rhombohedral In<sub>3</sub>Se<sub>2</sub>S<sub>2</sub> (R3m), neutral vacancy on the indium sublattice (VIn) (site 2 of 4), calculated in a cell of 28 atoms
functional: r2SCAN
mean radial shift ⟨Δr⟩ of the defect's first neighbours (negative if inward): -0.046 Å
maximum host-atom displacement: 0.258 Å

cubic Ti<sub>3</sub>Ge (Pm-3n), neutral vacancy on the titanium sublattice (VTi), calculated in a cell of 32 atoms
functional: r2SCAN
mean radial shift ⟨Δr⟩ of the defect's first neighbours (negative if inward): -0.009 Å
maximum host-atom displacement: 0.291 Å

tetragonal Pd<sub>9</sub>ZrLa<sub>2</sub> (P4/mmm), neutral vacancy on the lanthanum sublattice (VLa), calculated in a cell of 24 atoms
functional: r2SCAN
mean radial shift ⟨Δr⟩ of the defect's first neighbours (negative if inward): -0.070 Å
maximum host-atom displacement: 0.144 Å

cubic PdPt<sub>6</sub>Mg (Fm-3m), neutral vacancy on the platinum sublattice (VPt), calculated in a cell of 32 atoms
functional: r2SCAN
mean radial shift ⟨Δr⟩ of the defect's first neighbours (negative if inward): -0.048 Å
maximum host-atom displacement: 0.115 Å

tetragonal GaPd<sub>2</sub>Y<sub>2</sub> (P4/mbm), neutral palladium antisite on the gallium site (PdGa), calculated in a cell of 30 atoms
functional: r2SCAN
mean radial shift ⟨Δr⟩ of the defect's first neighbours (negative if inward): 0.209 Å
maximum host-atom displacement: 0.238 Å

tetragonal Sn<sub>4</sub>AuPd<sub>15</sub> (P4/mmm), neutral vacancy on the palladium sublattice (VPd) (site 1 of 6), calculated in a cell of 40 atoms
functional: r2SCAN
mean radial shift ⟨Δr⟩ of the defect's first neighbours (negative if inward): -0.032 Å
maximum host-atom displacement: 0.064 Å

trigonal Hg<sub>2</sub>Cd<sub>2</sub>STe<sub>3</sub> (P3m1), neutral vacancy on the cadmium sublattice (VCd) (next to 4 Te), calculated in a cell of 32 atoms
functional: r2SCAN
mean radial shift ⟨Δr⟩ of the defect's first neighbours (negative if inward): -0.256 Å
maximum host-atom displacement: 0.281 Å

tetragonal ordered Mg<sub>0.5</sub>Zn<sub>0.5</sub>La<sub>2</sub> (P4/mmm), neutral magnesium antisite on the zinc site (MgZn), calculated in a cell of 24 atoms
functional: r2SCAN
mean radial shift ⟨Δr⟩ of the defect's first neighbours (negative if inward): 0.092 Å
maximum host-atom displacement: 0.092 Å

Ni8Cu3 (C2/m), neutral Cu-on-Ni antisite (next to 2 Cu and 10 Ni), 33-atom cell
functional: r2SCAN
mean radial shift ⟨Δr⟩ of the defect's first neighbours (negative if inward): 0.013 Å
maximum host-atom displacement: 0.022 Å

monoclinic Ti<sub>2</sub>SrO<sub>5</sub> (C2), neutral vacancy on the oxygen sublattice (VO) (site 5 of 8), calculated in a cell of 48 atoms
functional: HSE06
mean radial shift ⟨Δr⟩ of the defect's first neighbours (negative if inward): 0.087 Å
maximum host-atom displacement: 0.443 Å

tetragonal CuZrSc<sub>4</sub> (P4/mmm), neutral scandium antisite on the copper site (ScCu), calculated in a cell of 24 atoms
functional: r2SCAN
mean radial shift ⟨Δr⟩ of the defect's first neighbours (negative if inward): 0.164 Å
maximum host-atom displacement: 0.169 Å

monoclinic ordered Cd<sub>0.75</sub>Zn<sub>0.25</sub>Se (Pm), neutral vacancy on the selenium sublattice (VSe) (site 1 of 4), calculated in a cell of 32 atoms
functional: r2SCAN
mean radial shift ⟨Δr⟩ of the defect's first neighbours (negative if inward): -0.289 Å
maximum host-atom displacement: 0.743 Å

orthorhombic Pt<sub>3</sub>PdGe<sub>2</sub> (Pmc2<sub>1</sub>), neutral vacancy on the platinum sublattice (VPt) (site 3 of 3), calculated in a cell of 24 atoms
functional: r2SCAN
mean radial shift ⟨Δr⟩ of the defect's first neighbours (negative if inward): -0.022 Å
maximum host-atom displacement: 0.210 Å

monoclinic SnPb<sub>4</sub>Se<sub>4</sub>Te (Cm), neutral vacancy on the lead sublattice (VPb) (site 2 of 4), calculated in a cell of 30 atoms
functional: r2SCAN
mean radial shift ⟨Δr⟩ of the defect's first neighbours (negative if inward): 0.100 Å
maximum host-atom displacement: 0.264 Å

rhombohedral NbK<sub>3</sub>SeTe<sub>3</sub> (R3m), neutral vacancy on the tellurium sublattice (VTe), calculated in a cell of 32 atoms
functional: r2SCAN
mean radial shift ⟨Δr⟩ of the defect's first neighbours (negative if inward): 0.411 Å
maximum host-atom displacement: 0.416 Å

Zr3CoPtNiAl3 (P3), neutral Zr vacancy, 27-atom cell
functional: r2SCAN
mean radial shift ⟨Δr⟩ of the defect's first neighbours (negative if inward): -0.071 Å
maximum host-atom displacement: 0.468 Å